Computed values

Q: What does r²SCAN+rVV10 give for adsorbed O3 on alpha-cristobalite SiO2(101), 4.9 single SiOH/nm² (adsorbed without dissociation, 0.61/nm²) (remark: this method missed its lab check)?
A: The adsorption energy (negative if bound) is -0.34 eV.

Task: estimate the ωB97M-V//r²SCAN+rVV10 result for SiMe3Cl adsorbed on a free monolayer of MoS2 (adsorbed without dissociation, 0.72/nm²) (remark: not checked against measurements).
Answer: adsorption energy (negative if bound) -0.46 eV

Task: estimate the rev-vdW-DF2//r²SCAN+rVV10 result for CH4 adsorbed on hydroxylated monoclinic HfO2(-111), with 2.3 terminal OH, 2.3 bridging OH and 2.3 H2O per nm² (coverage 0.76 per nm², intact) (remark: not checked against measurements).
Answer: adsorption energy (negative if bound) -0.17 eV

Task: estimate the r²SCAN+rVV10//rev-vdW-DF2 result for PhEt adsorbed on Ru(10-11) (PhEt: ethylbenzene) (remark: the same calculation in rev-vdW-DF2 missed its lab check).
Answer: adsorption energy E_ads (negative = bound) -3.26 eV and formation energy referenced to gas-phase CH4 and H2 5.31 eV

Q: What does rev-vdW-DF2//r²SCAN+rVV10 give for HF adsorbed on fluorinated anatase TiO2(001), with 4.7 terminal F per nm² (adsorbed without dissociation, 0.78/nm²) (remark: not checked against measurements; the real surface's reconstruction is left out)?
A: The adsorption energy (negative if bound) is -0.46 eV.

Q: What does r²SCAN+rVV10 give for tBuCOOH adsorbed on 4H-SiC(0001), with one OH on each top Si atom (adsorbed without dissociation, 1.02/nm²) (remark: not checked against measurements; an idealized termination)?
A: The adsorption energy (negative if bound) is -0.76 eV.

Task: estimate the HSE06-D3//r²SCAN+rVV10 result for atomic I adsorbed on hydroxylated α-Al2O3(0001), with 15.3 bridging OH per nm² (coverage 0.73 per nm²) (remark: not checked against measurements).
Answer: adsorption energy (negative if bound) -0.86 eV and E_ads (vs. ½ I2) 0.20 eV

Task: estimate the ωB97M-V//r²SCAN+rVV10 result for Cr(CO)6 on an unpassivated Si(100) wafer surface, p(2×2) with buckled dimers (adsorbed without dissociation, 0.85/nm²) (remark: the same calculation in r2SCAN+rVV10 missed its lab check).
Answer: adsorption energy (negative if bound) -0.70 eV